Computed values

With r2SCAN+U, we obtain for YCoMnO₅ (P2₁/c) a largest site-resolved magnetic moment of 2.54 Bohr magnetons, a magnetisation μ0M of 0.00 T and a min(E_non-FM) − EFM of -21 meV per magnetic atom.

With r²SCAN, we obtain for GeV₂S₄ (P2₁/m) a formation energy per atom of -0.81 eV atom⁻¹.